compound	space group	theory	bulk resistivity times mean free path along the axis where the product is largest [×10⁻¹⁶ Ω m²]
La2GeSb	Cmcm	r2SCAN+rVV10	54.6